Calculated properties

r2SCAN+rVV10 gives v_Te^{0} (next to 4 Tl and 2 Zr) in monoclinic thallium zirconium telluride (Tl4ZrTe4) (C2/m) (vs. pure elements, 27 atoms/cell) a formation enthalpy of 2.41 eV. DFT (PBEsol) gives Zr_i^{0} in monoclinic scandium zirconium cobalt germanide (ScZrCoGe2) (C2/m) (vs. pure elements, 30 atoms/cell) a formation enthalpy of 3.82 eV. DFT (PBEsol) predicts that a neutral Ni interstitial in Y2Ni2Te (P-6m2) (35-atom cell, from the pure elements) has a formation enthalpy of 0.27 eV. PET-OMat-S (machine-learned potential) gives a neutral Rh-on-Ti antisite in Ti6Rh7Al16 (Fm-3m) (29-atom cell, from the pure elements) a formation enthalpy of -0.04 eV. SG4 gives Se_i^{0} in rhombohedral Sr3SeF3 (R-3) (vs. pure elements, 28 atoms/cell) (remark: doubtful: it includes the strain energy of another functional's geometry) a formation enthalpy of -4.42 eV. BEEF-vdW predicts that v_O^{0} (site 1 of 2) in cubic SiO2 (silicon dioxide) (Im-3m) (24-atom cell, Si-rich growth conditions) has a formation enthalpy of 1.69 eV. DFT (PBEsol) gives v_Fe^{0} (next to 8 Fe) in cubic intermetallic Fe3Ir (Fm-3m) (32-atom cell, Ir-rich growth conditions) a formation enthalpy of 1.92 eV. DFT (PBEsol) gives v_Te^{0} (7-fold site) in orthorhombic Sc7As2Te2 (Imm2) (vs. pure elements, 33 atoms/cell) a formation enthalpy of 3.78 eV. DFT (PBEsol) gives Zn_Pd^{0} in tetragonal intermetallic Zr2PdZn2 (P4/mbm) (vs. pure elements, 30 atoms/cell) a formation enthalpy of 0.74 eV. HSE06+D3(BJ) gives Zr_Ti^{0} in trigonal zirconium titanium sulfide (Zr2TiS6) (P-3m1) (vs. pure elements, 36 atoms/cell) (remark: doubtful: it includes the strain energy of another functional's geometry) a formation enthalpy of -1.22 eV. PET-OMat-S (machine-learned potential) predicts that v_Ag^{0} (site 1 of 3) in rhombohedral intermetallic CoAg3Al3 (R3m) (vs. pure elements, 28 atoms/cell) has a formation enthalpy of 0.75 eV. DFT-LDA gives v_S^{0} (site 3 of 4) in rhombohedral ordered CdS0.5Te0.5 (R3m) (vs. pure elements, 48 atoms/cell) (remark: doubtful: it includes the strain energy of another functional's geometry) a formation enthalpy of 3.00 eV.